{"compound": "diamond cubic silicon", "space_group": "Fd-3m", "system": "As interstitial, net charge +1 e", "method": "r2SCAN", "5th shortest As–Si interatomic distance [Å]": 3.03, "As–Si stretching force constant for the 5th nearest Si atom [eV/Å²]": 0.8}
{"compound": "3C-silicon carbide", "system": "As dopant on a C site, net charge +1 e", "method": "PBEsol", "d_As–Si (4 nearest Si) [Å]": 2.19, "stretching force constant between arsenic and each of its 4 nearest silicon atoms [eV/Å²]": 15.2}
{"compound": "beta-silicon nitride", "system": "As dopant on a N site, N(6h) site, +2 charge state, off-center As resembling an interstitial-vacancy pair", "method": "HSE06", "interatomic distance between As and the closest of the silicon atoms neighboring it or its unrelaxed position [Å]": 2.30, "stretching constant k(As–Si) for the nearest Si among atoms neighboring As or its starting site [eV/Å²]": 12.2, "2nd shortest As–Si distance, counting neighbors of As and of its unrelaxed position [Å]": 2.34, "As–Si stretching force constant for the 2nd nearest Si atom among the neighbors of As and of its initial site [eV/Å²]": 9.1, "interatomic distance between As and the closest of the nitrogen atoms neighboring it or its unrelaxed position [Å]": 2.38, "stretching constant k(As–N) for the nearest N among atoms neighboring As or its starting site [eV/Å²]": -1.4}